r2SCAN molecular dynamics predicts that one impact of a neutral 50 eV Ar atom on hydroxylated monoclinic HfO2(-111), with 2.3 terminal OH, 2.3 bridging OH and 2.3 H2O per nm² (normal incidence, impact parameters 1.16 Å to H (0.2 Å above the surface) and 1.18 Å to O (0.3 Å below), slab at 0 K, depth measured from the topmost host atom, positive inward) (remark: one trajectory, not a mean) has a depth of the projectile at t = 0.8 fs of -2.95 Å, a depth of the projectile at t = 5 fs of -2.30 Å, a depth of the projectile at t = 9.2 fs of -1.66 Å, a depth of the projectile at t = 13.4 fs of -1.02 Å, a depth of the projectile at t = 17.8 fs of -0.42 Å and a depth of the projectile at t = 22.7 fs of 0.20 Å.